hydroxylated wurtzite ZnO(0001), with 5.6 bridging OH per nm², ordered monolayer of the aminosilane C10H17NSi (O-H* + R-SiMe2(NMe2) → O-SiMe2R* + HNMe2, R = phenyl) / BEEF-vdW on rev-vdW-DF2 geometries (remark: this kind of calculation missed its lab check; the polar slab has an unscreened field; at one density or more, includes a rearrangement of the surface) / packing density with the lower energy per molecule (2.22 vs. 2.77) 2.22 molecules/nm²
clean AlN(10-10), ordered monolayer of the sulfonic acid C8H18O3S (R-SO3H → RSO3* + H*, R = octyl, H* on a surface anion) / BEEF-vdW on rev-vdW-DF2 geometries (remark: this kind of calculation missed its lab check) / energetically most favorable coverage on a per-molecule basis (out of 2.59, 3.24 and 4.32) 3.24 molecules/nm²
clean rutile SnO2(110), ordered monolayer of the alcohol C8H18O (R-OH → RO* + H*, R = octyl, H* on a surface anion) / rev-vdW-DF2 (remark: this kind of calculation missed its lab check; sensitive to the slab's thickness; at one density or more, protons moved, so the layer isn't quite the equation's product) / energetically most favorable coverage on a per-molecule basis (out of 2.33, 3.11 and 4.66) 2.33 molecules/nm²
clean RuO2(110), ordered monolayer of the thiol C8H18S (R-SH → RS* + H*, R = octyl, H* on a surface anion) / optB88-vdW on rev-vdW-DF2 geometries (remark: this kind of calculation missed its lab check; r2SCAN+rVV10's magnetism here may be an artefact; at one density or more, a packing that reacted further is lower, so the layer may not last; at one density or more, without spin, though the layer may be magnetic) / energetically most favorable coverage on a per-molecule basis (out of 2.55, 3.4 and 5.1) 2.55 molecules/nm²